## clean (111) surface of nickel, N atom (in H3N2; bonded to H and N, and to 2 Ni of the surface) of the adsorbed product of the step N2H4 → NHNH2* + H* (N2H4 dissociates at a bond to H), coverage 1.20 per nm²
RPBE ΔSCF on r²SCAN+rVV10 geometries results
remark: not checked against measurements; the product may have lower forms
N 1s CLS (reference: N bonded to 2 H and N in N2H4 gas, adsorbate-free surface WF added): -2.07 eV

## the reaction Ru(cymene)(tmm)* → Ru(CH2C(CH)CH2)(cymene)* + H* on Ru(0001) precovered with 5.0 O per nm², 1.59 nm² cell, cymene: p-cymene, tmm: trimethylenemethane
harmonic transition-state theory on rev-vdW-DF2 results
remark: this method missed its lab check on clean surfaces' barriers; the barrier may be too low, as DFT didn't follow the whole path; any barrier to entering the layer is left out; may be too fast, as any rise to the separated fragments isn't counted
log10 of the reactive sticking probability at 300 °C, assuming no blocking by the layer: 0.0

## amorphous SiO2 with 4.1 × 10¹⁴ F atoms/cm², etch step (*O)3SiF + HF(g) + H2O(g) → (*O)2SiF2 + *OH + H2O(g) (HF breaking the Si-O back bond, with H2O as the proton's relay), at the Si that starts bonded to F at 1.56, O at 1.61, O at 1.62 and O at 1.64 Å, whose 1.64 Å bond breaks, 1.45 nm² cell
rev-vdW-DF2//r²SCAN+rVV10 results
remark: not checked against measurements; one patch of a glass that a learned potential made; one site of one small amorphous model; the surface is metastable, as it has a lower form
energy of co-adsorption of both molecules prior to reaction (exothermic negative): -1.00 eV
net energy change from isolated reactants to isolated products: -1.17 eV
rxn energy (sep. reactants → sep. products, best site found): -1.28 eV
energy change on forming the adsorbed products from the separated reactants: -1.77 eV
desorption energy of the gas-phase product: 0.60 eV

## zinc blende AlP (space group F-43m), Ba on the Al site (Ba_Al)
HSE06 hybrid DFT results
remark: not checked against measurements
(-1/0) charge transition level above the VBM: 1.29 eV
(-1/0) charge transition level below the CBM: 0.99 eV

## sinoite (Si2N2O), Al on the Si site neighboring P on the Si site (Al_Si–P_Si), charge -1, spin 1/2, about C1 symmetry, nucleus: N with 1 P at 1.71 Å and 2 Si at 1.73 to 1.74 Å, 1.71 Å from the atom with the most spin
HSE06 hybrid DFT results
remark: this charge is never the stable one
isotropic ¹⁴N hfcc: 14.7 MHz
dipolar hyperfine coupling T of ¹⁴N (A∥ = A_iso + 2T): 1.41 MHz
CQ(¹⁴N): -3.08 MHz
quadrupolar asymmetry parameter ηQ: 0.57
spin density integrated over the atom's Voronoi cell: 0.031 electrons
spin-up minus spin-down s occupation in the atom's PAW sphere: 0.005 electrons

## the reaction SiIN(C(CH3)(NCH3))(CH3)* → Me-amd* + SiI* on Co/Si-terminated CoSi2(110), Me-amd: N,N'-dimethylacetamidinate
optB88-vdW//rev-vdW-DF2 results
remark: the same calculation in rev-vdW-DF2 missed its lab check
activation energy (Ea) relative to the adsorbed reactant state: 0.41 eV

## wurtzite AlN (space group P63mc), W on Al's site, charge +2, 1 unpaired electron, no free-carrier scattering, averaged over directions
HSE06 (partly with r²SCAN force constants) + T-matrix and Boltzmann transport results
remark: the same calculation in r2SCAN missed its lab check on dopants that give free carriers; the defect's scattering is probably a little low; leaves out scattering by the defect's spin or reorientation; from a small supercell, whose images affect the defect strongly; the force constants are rough
concentration of defects at which the phonon thermal conductivity at 300 K falls by 10%: 1.2e+18 per cm³
concentration of defects at which the phonon thermal conductivity at 300 K falls by 50%: 2.6e+19 per cm³

## amorphous phase of LaAlO3, one H2O molecule
transition-state theory on r²SCAN on r²SCAN+rVV10 geometries results
remark: not checked against measurements; a learned potential made the glass; may hold only below about 10^-5 Pa; for the intact gas, which may also react with the glass; may be too low, as a cell with no path isn't counted; uncertain by an order of magnitude or more; a real film may be far more permeable; in some cells the gas reacts beyond the saddle, or one of the path's saddles is unconfirmed, so the barrier may be too low, or a lower path may be missing
lg permeability (mol m⁻¹ s⁻¹ Pa⁻¹), dilute gas, T = 25 °C, median from one cell: -47.4

## clean monoclinic ZrO2(-111), reaction Ti(OiPr)4 → Ti(OiPr)3* + OiPr* (dissociative adsorption), 1.33 nm² cell
RPBE//r²SCAN+rVV10 results
remark: r2SCAN+rVV10 missed its lab check on barriers; a higher saddle may lie on the way; the saddle covers only a later part of the step; the saddle covers only part of the step
activation barrier for the reverse reaction: 0.50 eV

## CH3C(CH2)CH3 on B-precovered Mo(110) (23.2 B/nm²), 1.12 nm² cell
rev-vdW-DF2 results
shortest C-B distance (adsorbate C, surface B): 1.61 Å
longest C-C bond length in the adsorbate: 1.55 Å

## gas-phase dissociation SbMe2(OiPr) → SbMe2 + OiPr
ωB97M-V//ωB97X-D3(BJ) results
remark: not checked against measurements
0 K bond dissociation energy: 3.00 eV

## antipolar orthorhombic Pbca Hf0.5Zr0.5O2 with a barium cation fraction of 3.12% and a compensating oxygen-vacancy concentration of 1.56% of O sites, clamped to the polar phase's (111) plane at +3% biaxial strain, in its own lowest orientation, one quasi-random Zr16Hf15BaO63 cell
r2SCAN meta-GGA results
remark: not checked against measurements
pseudocubic short-axis length: 5.121 Å
intermediate-length cell edge in the pseudocubic setting: 5.169 Å
long-axis lattice parameter of the pseudocubic cell: 5.341 Å

## polar orthorhombic (Pca21) HfO2 with Y on 12.5% of the cation sites and compensating vacancies on 3.12% of the O sites, (111) film at -2% biaxial strain, one quasi-random Hf28Y4O62 cell, single domain, axis 1 the long one and 3 along the polarization as counted from fluorite
r2SCAN meta-GGA results
remark: not checked against measurements
piezoelectric coefficient e33: -0.90 C m⁻²
piezoelectric coefficient e31: -0.47 C m⁻²
piezoelectric coefficient e32: -0.97 C m⁻²
piezoelectric coefficient e15: 0.14 C m⁻²
piezoelectric coefficient e24: 0.66 C m⁻²

## aminated monoclinic HfO2(001), with 3.8 bridging NH2 and 3.8 bridging OH per nm², O atom (bonded to H and C, and to Hf of the surface; accepting an H bond from N, donating an H bond to O) of intact adsorbed iPrOH, coverage 0.95 per nm²
r²SCAN+rVV10 results
remark: the surface is metastable, as it has a lower form
interatomic distance between bonded O and H atoms: 0.99 Å
interatomic distance between bonded O and C atoms: 1.44 Å
O(adsorbate)-Hf(surface) bond distance: 2.38 Å
H···A distance as acceptor A in N–H···A: 2.27 Å
hydrogen-bond distance from the donated H to the O acceptor: 1.82 Å
z coordinate relative to the highest non-hydrogen atom of the slab without adsorbate: 0.7 Å

## amorphous phase of SrTiO3, reaction Sr-O + H2 → Sr-H + H-O of one molecule with one Sr-O bond, at one 2.55 Å bond picked for a low transition state, with the attacked Sr bonded to 8 O, and the leaving O to 2 Ti and 2 Sr at angles of 99°, 118° and 155° to the bond
r²SCAN+rVV10 results
remark: a learned potential made the glass; other bonds change too
ΔE_ZPE (free gas + empty glass → pre-reactive complex): 0.19 eV

## amorphous indium gallium oxide with an atomic In:Ga ratio of 3:1, O atom (bonded to 3 In and 1 Ga; 3.27 Å from the defect) at an O vacancy holding two H (charge 0; as two H on metals; the missing O was bonded to 3 In and 1 Ga; nearest metals Ga at 2.1 Å, In at 2.2 Å, In at 2.2 Å, In at 2.3 Å and In at 3.6 Å)
r2SCAN meta-GGA results
remark: such values missed their lab check; a learned potential made the glass
¹⁷O quadrupolar coupling constant C_Q: -2.51 MHz
ηQ: 0.82